Calculated properties

We ran DFT (r2SCAN) on As at the Σ5 (210)[001] symmetric tilt grain boundary in bcc Mo (one solute atom per 0.89 nm²) (remark: this method missed its lab check) and found that its segregation energy at the preferred site with respect to the substitutional position in bulk Mo (negative = exothermic) is -1.61 eV.
We ran DFT (r2SCAN) on Al at the coincidence interface of Mo(001) with TiN(001) (substituting for Mo 3.1 Å from the interface plane, one solute atom per 0.79 nm², matched at 8:9 surface cells, rotated by 45°, TiN strained by -0.7% and -0.7%) (remark: not checked against measurements; an idealized interface, with no sites tried inside the TiN) and found that its E_seg relative to a substitutional site in bulk Mo (negative if bound) is 0.03 eV.
When magnesium at the coincidence-lattice interface between Mo(110) and the Si-terminated (111) face of cubic 3C-SiC (most compressed Mo site, solute density 1/0.84 nm⁻², coincidence cell 6:5, twist 19.5°, ε(SiC) = 2.3%, 0.2%) is calculated with DFT (r2SCAN) (remark: not checked against measurements; an idealized interface, with no sites tried inside the SiC), the E_seg relative to a substitutional site in bulk Mo (negative if bound) is 0.23 eV.
We ran DFT (r2SCAN) on S segregated to the coincidence interface between Mo(110) and Ti(0001) (solute coverage 1 atom per 1.05 nm², 15:14 coincidence cell, 0.4° rotation, Ti strained 1.4% and -0.6%) (remark: not checked against measurements; an idealized interface, with no sites tried inside the Ti; the partner has distorted; a lower, rearranged form isn't counted) and found that its segregation energy at the preferred site with respect to the substitutional position in bulk Mo (negative = exothermic) is -3.81 eV.